{"formula": "the reaction Al(CH3)* + H* → Al* + CH4* on Rh(211)", "xc": "harmonic transition-state theory on rev-vdW-DF2", "remark": "this method missed its lab check on barriers", "log10 of the forward rate constant in s⁻¹ (200 °C, per site at unit coverages)": 0.2, "log10 of the forward rate constant in s⁻¹ (300 °C, per site at unit coverages)": 2.3, "log10 of the forward rate constant in s⁻¹ (400 °C, per site at unit coverages)": 3.8, "log10 of the backward rate constant in s⁻¹ (300 °C, per site at unit coverages)": 4.3}
{"formula": "α-cristobalite SiO2(101) with a single-silanol density of 4.9 nm⁻²", "case": "band of the O-H stretch of OH bonded to Si (2 modes per cell) at the reacting site before the step O-H* + Si(nPr)Cl3 → O-SiCl3* + C3H8, 1.6 nm² cell", "xc": "rev-vdW-DF2", "remark": "not checked against measurements", "infrared intensity (per cell, field normal to the surface) [km/mol]": 6.0}
{"formula": "surface-hydroxylated m-HfO2(-111) (2.3 OH_t and 2.3 OH_br per nm²)", "case": "surface Hf atom (bonded to 6 O, and to F of the adsorbate; 2.0 Å below the adsorbate-free surface's top heavy atom) beside reacted HF (split into F (on Hf) and H (on O)), coverage 0.76 per nm²", "xc": "r2SCAN ΔSCF on r2SCAN+rVV10 geometries", "remark": "its lab check passed, but had no case like this; its calibration, in a metal, may not carry over; other products may be lower; less sure for a transition metal in a compound", "core-level Hf 4f7/2 binding energy (from the vacuum level of the adsorbate-free surface, calibrated to one measured line) [eV]": 21.47}
{"formula": "gas-phase ion-pair dissociation e⁻ + SiOF → SiF⁺ + O⁻ + e⁻", "xc": "PBE0-D3(BJ)//ωB97X-D3(BJ)", "remark": "not checked against measurements", "thermochemical threshold energy at 0 K [eV]": 11.70}
{"formula": "dissociative ionization of gaseous Nb(OH)2 by electron impact to give Nb(OH) + OH⁺ + 2 e⁻", "xc": "r2SCAN-D4//ωB97X-D3(BJ)", "remark": "not checked against measurements", "thermochemical threshold energy at 0 K [eV]": 18.37}
{"formula": "formation of Rh(CO)2 and SiH3Cl from RhCl(CO)2 and SiH3 via gas-phase abstraction", "xc": "PW6B95-D3(BJ)//ωB97X-D3(BJ)", "remark": "the same calculation in ωB97M-V missed its lab check on activation energies; the saddle lies below the separated products", "activation enthalpy at 298 K (from separated reactants, doublet path) [kJ/mol]": -145.8}
{"formula": "the Σ3 (77-8)/(-1-14)[1-10] asymmetric tilt grain boundary in bcc Ta", "xc": "DFT (r2SCAN)", "radius of the largest interstitial hole, to the nearest nucleus [Å]": 2.01}
{"formula": "amorphous oxide of In and Ga in the atomic ratio 2:1", "case": "In atom (neighbours O at 2.05, 2.17, 2.19, 2.21 and 2.37 Å; H at 1.89 Å; nearest metal Ga at 3.11 Å; 1.89 Å from the defect) at an O vacancy holding two H (charge +2; as one H on metal and a hydroxyl; the missing O was bonded to 3 In and 1 Ga; nearest metals In at 2.1 Å, Ga at 2.1 Å, In at 2.4 Å, In at 2.6 Å and In at 3.3 Å)", "xc": "HSE06 on r2SCAN geometries", "remark": "such values missed their lab check, which had only other elements; a learned potential made the glass", "quadrupole coupling C_Q of ¹¹⁵In [MHz]": -253, "field-gradient asymmetry η": 0.60}
{"formula": "MoSi2", "sg": "I4/mmm", "case": "Al on Mo's site", "xc": "RPBE + defect scattering theory", "remark": "not checked against measurements; only the initial slope, as a whole at.% may add far less; may not be converged with the cell's size", "residual resistivity in the dilute limit (averaged over directions) [μΩ cm per at.%]": 184}
{"formula": "Ge–Si bond oxidation by aqueous H2O2/HCl in the GeH2(SiH3)-SiH3 cluster model of SiGe", "case": "3 further explicit waters, etchant at 1 mol/L, its parts already together, one-step oxidation", "xc": "PBE0-D3(BJ)/SMD//B3LYP-D4", "remark": "this method missed its lab check; ωB97M-V's barriers for Ge and SiGe are far above those from measured etch rates", "Gibbs energy barrier at 25 °C (largest rise from the reactants or any minimum reached first) [kJ/mol]": 123.4, "log10 of the Eyring rate per bond in s⁻¹ (25 °C, 1 mol/L of preassociated etchant)": -8.8}
{"formula": "aqueous reaction Y(OH)2(H2O)-OSi(OH)3 + HF (Y–O cleavage, Y silicate cluster model)", "case": "3 further explicit waters, etchant at 1 mol/L, an alternative to the lowest path found, a path on which the metal first binds the new group", "xc": "ωB97M-V/C-PCM//B3LYP-D4", "remark": "this method missed its lab check; the metal has fewer neighbors than in many solids, so may react far more easily than its film; the metal may hold too few waters; ωB97M-V's barriers on metals are below measured ones; forms with a further bridge, which can be much lower, were left out", "Gibbs energy barrier at 25 °C (largest rise from the reactants or any minimum reached first) [kJ/mol]": 76.5}
{"formula": "a-InGaZnO (In:Ga:Zn = 3:1:1)", "case": "O atom (bonded to 3 In and 1 Ga; 2.88 Å from the defect) at interstitial H (charge -1; as H on metal; nearest metals In at 1.8 Å, Ga at 1.8 Å, In at 3.1 Å, Ga at 3.1 Å and In at 3.4 Å)", "xc": "LAK on r2SCAN geometries", "remark": "such values missed their lab check; a learned potential made the glass; usually not the lowest form at this charge", "quadrupole coupling C_Q of ¹⁷O [MHz]": -1.97}
{"formula": "fourth transition state in the aqueous cleavage of the Si-N bond of Si(NH2)2F-NHSiH3 (a cluster model of silicon nitride) by HF2⁻ with NH4⁺", "case": "3 further explicit waters, etchant at 1 mol/L, its parts already together, associative path; at this point: H transfer", "xc": "B3LYP-D4/C-PCM", "Si-N distance (bond to the leaving group) [Å]": 1.919, "magnitude of the imaginary frequency [cm-1]": 38}
{"formula": "anatase TiO2 with 2 In for Ti and 2 Ta for Ti in 8 formula units", "case": "lowest arrangement found, stress-free, space group P-1", "xc": "r2SCAN+rVV10", "remark": "not checked against measurements", "shortest lattice constant [Å]": 3.865, "middle lattice constant [Å]": 3.867, "longest lattice constant [Å]": 10.055, "volume per formula unit [Å³]": 37.56, "largest displacement from an ideal site [Å]": 0.26}
{"formula": "ZrSi2", "sg": "Cmcm", "case": "one H atom captured by the Si monovacancy, the lowest of the inequivalent Si sites, H next to 2 Zr and 2 Si", "xc": "DFT (r2SCAN)", "remark": "rough, from a coarse k-mesh", "relaxation volume [Å³]": -4.8}
{"formula": "the reaction acac* + CH3CH2OH* → Hacac* + CH3CH2O* on Ru(0001)", "case": "Hacac: acetylacetone (enol), acac: acetylacetonate", "xc": "RPBE//rev-vdW-DF2", "remark": "not checked against measurements", "reaction energy (each species adsorbed separately) [eV]": -0.06}
{"formula": "the gas-phase dissociative electron attachment e⁻ + H3PO3 → HOPHO2⁻ + H", "case": "parent molecule: phosphonic acid", "xc": "ωB97M-V//ωB97X-D3(BJ)", "remark": "not checked against measurements", "thermochemical threshold energy at 0 K [eV]": 0.67}
{"formula": "dissociative electron attachment to gas-phase WCl6 yielding Cl⁻ and WCl5", "xc": "r2SCAN-D4//ωB97X-D3(BJ)", "remark": "not checked against measurements", "thermochemical threshold energy at 0 K [eV]": -1.11}
{"formula": "CH2NH(a) → CH2(a) + NH(a) on the platinum (111) surface", "xc": "r2SCAN+rVV10//rev-vdW-DF2", "remark": "not checked against measurements", "reaction energy (each species adsorbed separately) [eV]": -0.02}
{"formula": "gas-phase ion-pair formation e⁻ + AsH2(OSiMe3) → AsH(OSiMe3)⁺ + H⁻ + e⁻", "xc": "CCSD(T)//ωB97X-D3(BJ)", "remark": "not checked against measurements", "thermochemical threshold energy at 0 K [eV]": 9.84}
{"formula": "formation of [Ni(C3H4N2)(H2O)5]²⁺ from [Ni(H2O)6]²⁺ and C3H4N2 in aqueous solution with release of H2O", "case": "ligand, in any protonation state: imidazole", "xc": "ωB97M-V/SMD//B3LYP-D4 with no outer waters", "remark": "this method missed its lab check; the method's mean absolute error on like measurements is 8.1 log units", "log10 of the binding constant at 25 °C": 5.5, "standard Gibbs energy of reaction at 25 °C [kJ/mol]": -31.7}
{"formula": "hexagonal La2O3", "sg": "P-3m1", "case": "V_La defect, charge -2, spin 1/2, about Cs symmetry, nucleus: La with 7 O at 2.31 to 2.79 Å, 2.73 Å from the atom with the most spin, mean of 2 alike", "xc": "DD-PBE0 on HSE06 geometries", "remark": "this charge is never the stable one; the state is in doubt; the isotropic part lacks core polarization", "isotropic ¹³⁹La hyperfine coupling a [MHz]": -7.02, "axial ¹³⁹La hyperfine coupling b (A∥ = a + 2b) [MHz]": 5.98}
{"formula": "gas-phase reaction Hf(NMe2)3(Me-amd) → Hf(NMe2)3 + Me-amd", "case": "Me-amd: N,N'-dimethylacetamidinato", "xc": "CCSD(T)//PBE0-D3(BJ)", "remark": "not checked against measurements; the program warned about an electronic state", "bond dissociation enthalpy at 298 K [kJ/mol]": 495.8}
{"formula": "F2 adsorbed on bare Mo(110)", "case": "coverage 0.89 per nm², reacted: split into 2 × F (on Mo), 1 F-F bond opened", "xc": "vdW-DF2", "remark": "the same calculation in r2SCAN+rVV10 missed its lab check", "reactive adsorption energy from the gas (negative if exothermic) [eV]": -8.10}